[ωB97M-V/SMD//B3LYP-D4] TS1, in water, for the OH⁻ anion, accompanied by N(CH3)4⁺, cleaving the Si-O bond of Si(OH)F2-OSi(OH)3 (SiO2 cluster model), 3 further explicit waters, etchant at 1 mol/L, its parts already together, associative path; at this point: Si-O forms: Si-O Wiberg bond order (bond to the leaving group) = 0.75, intrinsic atomic orbital charge on the central Si = 2.00 e, intrinsic atomic orbital charge on the leaving O = -1.03 e, Si-O Wiberg bond order (forming bond) = 0.27
[ωB97M-V/SMD//B3LYP-D4] the third transition state in the aqueous cleavage of the Si-O bond of Si(OH)2F-OSiH3 (a cluster model of SiO2) by H3PO4, 2 further explicit waters, etchant at 1 mol/L, associative path; at this point: Si-O breaks: Si-O Wiberg bond order (bond to the leaving group) = 0.26, intrinsic atomic orbital charge on the central Si = 1.96 e, intrinsic atomic orbital charge on the leaving O = -0.86 e
[ωB97M-V/SMD//B3LYP-D4] the fourth transition state in the aqueous cleavage of the Si-O bond of SiF3-OSi(OSiH3)3 (a cluster model of SiO2) by water (helped by H3PO4), 3 further explicit waters, etchant at 1 mol/L, associative path; at this point: Si-O breaks: Si-O Wiberg bond order (bond to the leaving group) = 0.24, intrinsic atomic orbital charge on the central Si = 2.06 e, intrinsic atomic orbital charge on the leaving O = -0.87 e
[ωB97M-V/SMD//B3LYP-D4] third intermediate in the aqueous cleavage of the Si-O bond of Si(OH)F2-OH by HF2⁻, 3 further explicit waters, etchant at 1 mol/L, associative path; at this point: adduct: Si-O Wiberg bond order (bond to the leaving group) = 0.43, intrinsic atomic orbital charge on the central Si = 2.02 e, intrinsic atomic orbital charge on the leaving O = -0.73 e
[ωB97M-V/SMD//B3LYP-D4] first transition state in the aqueous cleavage of the Si-O bond of Si(OH)2-O in the ring Si(OH)2O(SiH2O)4 (a cluster model of SiO2) by HO2⁻ (keeping its O-O bond), 3 further explicit waters, etchant at 1 mol/L, associative path; at this point: Si-O forms: Si-O Wiberg bond order (bond to the leaving group) = 0.67, intrinsic atomic orbital charge on the central Si = 1.88 e, intrinsic atomic orbital charge on the leaving O = -1.01 e, Si-O Wiberg bond order (forming bond) = 0.21
[ωB97M-V/SMD//B3LYP-D4] first transition state for Si-O bond cleavage by H3PO4 with H3O⁺ in the SiO2 cluster model Si(OSiH3)(OH)2-OH in water, 3 further explicit waters, etchant at 1 mol/L, its parts already together, associative path; at this point: Si-O forms and 2 H transfers: Si-O Wiberg bond order (bond to the leaving group) = 0.67, intrinsic atomic orbital charge on the central Si = 1.90 e, intrinsic atomic orbital charge on the leaving O = -0.85 e, Si-O Wiberg bond order (forming bond) = 0.26
[ωB97M-V/SMD//B3LYP-D4] transition state 3 of H3O⁺-promoted hydrolytic cleavage of the Si-O bond in the SiO2 model cluster Si(OH)F2-OSiH3, aqueous, 1 further explicit water, etchant at 1 mol/L, associative path; at this point: Si-O breaks and H transfer: Si-O Wiberg bond order (bond to the leaving group) = 0.33, intrinsic atomic orbital charge on the central Si = 2.02 e, intrinsic atomic orbital charge on the leaving O = -0.81 e
[ωB97M-V/SMD//B3LYP-D4] the second transition state in the aqueous cleavage of the Si-O bond of Si(OH)3-OC(O)CH3 (a cluster model of deposited SiO2) by water (helped by H3PO4), 3 further explicit waters, etchant at 1 mol/L, associative path; at this point: H transfer: Si-O Wiberg bond order (bond to the leaving group) = 0.45, intrinsic atomic orbital charge on the central Si = 1.88 e, intrinsic atomic orbital charge on the leaving O = -0.64 e